Task: estimate the DFT-r2SCAN result for PtHf₆Sb₂ (P-62m, no. 189).
Answer: modulus of rigidity (G) 72 GPa and E 184 GPa

Q: What does r2SCAN+rVV10 give for Pbam Y4C5(100) on Fm-3m Li2S(110)?
A: The shortest nearest-neighbor distance across the interface is 2.19 Å and the interfacial dipole is 0.210 eV.

Task: estimate the DFT-r2SCAN result for Sn₃In₃Cd₂O₁₂ (I2₁3, no. 199).
Answer: volume per atom 13 Å3/atom

Q: What does r2SCAN+rVV10 with HSE06 band edges give for tetragonal SnO₂(101) with a monoclinic Pd₅B₂(100) overlayer (remark: this method failed a lab check: a barrier's change between two metals on one substrate)?
A: The n-type SBH is -0.252 eV and the p-type SBH is 3.10 eV.

Q: What does DFT-r2SCAN give for PdSn5O12 (P2/m)?
A: The magnetization M is 0.0 μB/atom.

Task: estimate the r2SCAN+rVV10 result for F-43m BeTe(110) on R-3m Th3N4(0001).
Answer: interface separation energy 0.962 J m-2, shortest nearest-neighbor distance across the interface 1.58 Å and interfacial dipole 1.25 eV

Task: estimate the r2SCAN+rVV10 result for hexagonal WC(10-10) on top of cubic Nb(100).
Answer: interface separation energy 5.03 J m-2, shortest nearest-neighbor distance across the interface 2.07 Å and contact potential difference (CPD) 1.72 eV

Task: estimate the r2SCAN+rVV10 with HSE06 band edges result for the orthorhombic LaCrO₃(001)/cubic Si(110) interface.
Answer: valence-band edge of the film above that of the substrate -2.31 eV and conduction-band edge of the film above that of the substrate 0.983 eV

Task: estimate the r2SCAN+rVV10 result for Fm-3m RbI(100) on I4/mmm Sr4As2O(001).
Answer: interface separation energy 0.269 J m-2, shortest nearest-neighbor distance across the interface 3.43 Å and interfacial dipole -0.340 eV

Q: What does r2SCAN+rVV10 with HSE06 band edges give for the cubic KF(100)/monoclinic Li₃TaO₄(001) interface?
A: The valence-band edge of the film above that of the substrate is -1.92 eV and the conduction-band edge of the film above that of the substrate is 0.320 eV.

Q: What does DFT-r2SCAN give for the (11-20) facet of Zr₂Te (P-62m, no. 189)?
A: The surface energy per unit area is 0.9 J m-2.

Task: estimate the r2SCAN+rVV10 with HSE06 band edges result for the monoclinic InTaO₄(110)/rhombohedral LaAlO₃(11-20) interface.
Answer: valence-band edge of the film above that of the substrate -0.673 eV and conduction-band edge of the film above that of the substrate -0.557 eV

Task: estimate the r2SCAN+rVV10 result for Ga₁₆CdHg₇O₃₂ (P-43m, no. 215).
Answer: bulk modulus B0 182 GPa

Q: What does HSE06 + spin-orbit coupling give for Al0.375Ga0.625N/In0.25Ga0.75N on Al0.0625Ga0.9375N(0001) (remark: this method failed a lab check: barrier for holes)?
A: The valence-band edge of the first layer above that of the second layer is -0.518 eV.

Task: estimate the r2SCAN+rVV10 with HSE06 band edges result for the cubic KMgF₃(100)/cubic CdS(110) interface.
Answer: valence-band edge of the film above that of the substrate -3.51 eV and conduction-band edge of the film above that of the substrate 4.18 eV

Q: What does DFT-PBEsol give for the (210) facet of GaIrTi₆ (Pm-3, no. 200)?
A: The surface energy per unit area is 2.1 J m-2.

Task: estimate the r2SCAN+rVV10 result for Fm-3m BaO(100) on P42/ncm AuBr(001), fit 2.
Answer: interface separation energy 0.324 J m-2, shortest nearest-neighbor distance across the interface 2.91 Å and interfacial dipole -0.894 eV

Task: estimate the r2SCAN+rVV10 result for monolayer PdSe2 on Pb(110).
Answer: work of adhesion W_adh for rigid separation 0.524 J m-2, interface distance d 2.60 Å, work function Φ of the contact 3.78 eV and E_vac(with sheet) − E_vac(without sheet) 0.682 eV

Task: estimate the r2SCAN+rVV10 result for P-62m Pd2Si(10-10) on F-43m BeS(110) (remark: this method failed a lab check: work of separation).
Answer: interface separation energy 0.738 J m-2

Task: estimate the r2SCAN+rVV10 with HSE06 band edges result for the cubic SrF₂(111)/tetragonal ZrO₂(100) interface, coincidence cell 2.
Answer: valence-band edge of the film above that of the substrate -2.62 eV and conduction-band edge of the film above that of the substrate 0.755 eV

Q: What does r2SCAN+rVV10 with HSE06 band edges give for the cubic LiF(100)/tetragonal HfO₂(001) interface?
A: The valence-band edge of the film above that of the substrate is -2.08 eV and the conduction-band edge of the film above that of the substrate is 3.47 eV.

Q: What does r2SCAN+rVV10 give for P63/mmc BN(0001) on R-3m Al4C3(0001)?
A: The interface separation energy is 0.380 J m-2, the shortest nearest-neighbor distance across the interface is 3.38 Å and the interfacial dipole is -0.312 eV.

Task: estimate the r2SCAN+rVV10 result for cubic NaF(100) on top of cubic MgSe₂(100).
Answer: interface separation energy 0.209 J m-2, shortest nearest-neighbor distance across the interface 3.05 Å and interfacial dipole -0.261 eV

Q: What does r2SCAN+rVV10 with HSE06 band edges give for F-43m AlP(110) on Pnma SrH2(100)?
A: The valence-band edge of the film above that of the substrate is 0.897 eV and the conduction-band edge of the film above that of the substrate is -1.05 eV.

Task: estimate the r2SCAN+rVV10 with HSE06 band edges result for orthorhombic TlAgTe(100) with a trigonal Ta₂C(10-10) overlayer (remark: this method failed a lab check: a barrier's change between two metals on one substrate).
Answer: n-type SBH 0.659 eV and p-type SBH 0.221 eV

Task: estimate the r2SCAN+rVV10 with HSE06 band edges result for the trigonal SiO₂(10-10)/cubic Li₂O(111) interface.
Answer: valence-band edge of the film above that of the substrate -1.58 eV and conduction-band edge of the film above that of the substrate -0.378 eV

Q: What does HSE06 + spin-orbit coupling give for a Si₁₋ₓGeₓ (x = 0.96875)/Si₀.₁₂₅Ge₀.₈₁₂₅Sn₀.₀₆₂₅ heterostructure, (001) orientation, at the in-plane lattice constant of Si₀.₃₇₅Ge₀.₆₂₅?
A: The conduction-band edge of the second layer above that of the first layer is -0.0278 eV, the valence-band edge of the first layer above that of the second layer is -0.0279 eV, the calculated energy gap of the first layer is 0.729 eV and the calculated energy gap of the second layer is 0.673 eV.

Task: estimate the r2SCAN+rVV10 result for rhombohedral Al₂O₃(0001) on top of trigonal La₂O₂S(0001).
Answer: interface separation energy 1.74 J m-2, shortest nearest-neighbor distance across the interface 1.80 Å and interfacial dipole 0.556 eV

Task: estimate the r2SCAN+rVV10 result for hexagonal NbSe₂(0001) on top of rhombohedral Sb(0001).
Answer: interface separation energy 0.443 J m-2, shortest nearest-neighbor distance across the interface 3.12 Å and contact potential difference (CPD) 1.62 eV

Task: estimate the r2SCAN+rVV10 result for Co₂Y₃Te₂ (P-3m1, no. 164) (remark: the crystal is unstable).
Answer: energy released on reaction with solid magnesium 0.06 eV per Mg atom

Task: estimate the r2SCAN+rVV10 with HSE06 band edges result for the cubic Xe(100)/cubic PbTe(100) interface.
Answer: valence-band edge of the film above that of the substrate -3.40 eV and conduction-band edge of the film above that of the substrate 3.18 eV

Task: estimate the a dielectric-dependent hybrid + spin-orbit coupling result for a β-Al₀.₂₅In₀.₅Ga₁.₂₅O₃/β-AlₓIn₁₋ₓGaO₃ (x = 0.75) heterostructure, (−201) orientation, at the in-plane lattice constant of β-Al₀.₂₅In₀.₂₅Ga₁.₅O₃.
Answer: conduction-band edge of the second layer above that of the first layer 0.478 eV, calculated energy gap of the first layer 4.65 eV and calculated energy gap of the second layer 5.39 eV